r2SCAN meta-GGA gives 2H-gold (+1.6% isotropic strain within the (11-20) plane) a density of states within about 0.2 eV of the Fermi level of 0.282 states/eV per atom and a mean Fermi velocity of 13.83 10⁵ m/s.
WC predicts that In3 Ni2 Pd1 in Cmmm, orthorhombic (under 6 GPa) has a density of states within about 0.2 eV of the Fermi level of 0.478 states/eV per atom.